MnBi4Te7 (space group C2/m, No. 12); r2SCAN+rVV10; bulk modulus K 32 GPa